First-principles data

bare GaP(110), etch step *Ga + *PH2 + HF(g) → *Ga-F + PH3(g) (HF turning PH2 into PH3; once the site has reacted with 2 HF), 1.25 nm² cell | r2SCAN+rVV10 (remark: not checked against measurements; a better way to the gas may need less; includes a rearrangement after desorption) | E<sub>des</sub> of the gaseous product: 1.12 eV
GaF<sub>3</sub>(01-12) surface with one added formula unit of GaF<sub>3</sub>, ligand transfer F* + SiCl2(CH3)2 → Cl* + SiFCl(CH3)2, which hands Cl to the added Ga atom (originally bonded to 6 F), surface area of 2.01 nm² per cell | HSE06-D3(BJ)//r2SCAN+rVV10 (remark: not checked against measurements; includes a rearrangement after desorption; the product has a lower form) | energy change on desorption of the gaseous product: -0.15 eV
Si0.5Ge0.5(100)-(2×1), with one H on each dimer atom, reaction Si-H* + Sn(NMe2)4 → Si-Sn(NMe2)3* + HNMe2 (ligand exchange on a hydrogen-ended surface), 1.22 nm² cell | RPBE//r2SCAN+rVV10 (remark: not checked against measurements; includes a rearrangement after desorption; one random arrangement of the alloy) | ΔE<sub>des</sub> of the gaseous product: -1.10 eV
Si(111), with one H on each top Si atom, etch step (*Si)3SiH + Br(g) → (*Si)3Si• + HBr(g) (Br• taking H), 1.15 nm² cell | RPBE//r2SCAN+rVV10 (remark: not checked against measurements; the product is barely a minimum) | E<sub>des</sub> of the gaseous product: 0.08 eV
α-cristobalite SiO2(101) with 4.9 NH2 per nm², etch step (*O)2Si(OH)2 + H2O(g) + H2O(g) → (*O)Si(OH)3 + *OH + H2O(g) (H2O breaking the Si-O back bond, with a second H2O as the proton's relay; once the site has reacted with 1 H2O), 1.63 nm² cell | HSE06-D3(BJ)//r2SCAN+rVV10 with a ωB97M-V cluster correction (remark: not checked against measurements; a better way to the gas may need less; the surface is metastable, as it has a lower form) | E<sub>des</sub> of the gaseous product: 0.70 eV
hydroxylated α-Al<sub>2</sub>O<sub>3</sub> substrate, (0001) face, bridging OH site density 15.3 nm⁻², reaction O-H* + Mn(EtCp)2 → O-Mn(EtCp)* + EtCpH (first ligand exchange), A = 1.37 nm² per surface cell | ωB97M-V//r2SCAN+rVV10 (remark: not checked against measurements) | ΔE<sub>des</sub> of the gaseous product: 0.82 eV
Ge(110), with one H on each top Ge atom, etch step (*Ge)(*GeH)2Ge• + Cl2(g) → (*Ge)(*GeH)2GeCl + Cl(g) (the dangling bond taking Cl from Cl2), 1.36 nm² cell | HSE06-D3(BJ)//r2SCAN+rVV10 (remark: not checked against measurements; other bonds change too) | E<sub>des</sub> of the gaseous product: 1.48 eV
bare RuO2(110), etch step *Ru + *OH + HF(g) → *Ru-F + H2O(g) (HF turning OH into H2O; once the site has reacted with 1 HF), 1.18 nm² cell | r2SCAN+rVV10 (remark: not checked against measurements; a better way to the gas may need less; r2SCAN+rVV10's magnetism here may be an artefact) | energy change on desorption of the gaseous product: 2.41 eV
(0001) surface of β-Si<sub>3</sub>N<sub>4</sub> covered by 6.0 NH<sub>2</sub> and 6.0 NH per nm², reaction N-H* + Sb(NMe2)3 → N-Sb(NMe2)2* + HNMe2 (first ligand exchange), A = 1.50 nm² per surface cell | ωB97M-V//r2SCAN+rVV10 (remark: not checked against measurements; includes a rearrangement after desorption) | ΔE<sub>des</sub> of the gaseous product: -0.51 eV
bixbyite-structure In<sub>2</sub>O<sub>3</sub>(111) surface hydroxylated with 3.4 bridge-bonded OH per nm², reaction O-H* + Ga(NMe2)3 → O-Ga(NMe2)2* + HNMe2 (first ligand exchange), A = 1.78 nm² per surface cell | HSE06-D3(BJ)//r2SCAN+rVV10 (remark: not checked against measurements; includes a rearrangement after desorption; the path is probably at a poor site) | ΔE<sub>des</sub> of the gaseous product: -0.18 eV
pristine GaAs(110), etch step *Ga + *AsH2 + HF(g) → *Ga-F + AsH3(g) (HF turning AsH2 into AsH3; once the site has reacted with 2 HF), simulation cell of 1.35 nm² | RPBE//r2SCAN+rVV10 (remark: not checked against measurements; a better way to the gas may need less) | E<sub>des</sub> of the gaseous product: 0.27 eV
hydroxylated rutile SnO<sub>2</sub>(110) with 4.7 terminal and 4.7 bridging OH groups per nm², reaction O-H* + TiCl4 → O-TiCl3* + HCl (first ligand exchange), A = 1.29 nm² per surface cell | RPBE//r2SCAN+rVV10 (remark: not checked against measurements; includes a rearrangement after desorption; sensitive to the slab's thickness) | ΔE<sub>des</sub> of the gaseous product: -0.31 eV
CuCl (110) surface, ligand transfer Cl* + HI → I* + HCl, which hands I to a top Cu atom (originally bonded to 3 Cl), surface area of 1.60 nm² per cell | rev-vdW-DF2//r2SCAN+rVV10 (remark: not checked against measurements; includes a rearrangement after desorption; the whole slab distorted, so it may not be the real surface) | energy change on desorption of the gaseous product: -0.21 eV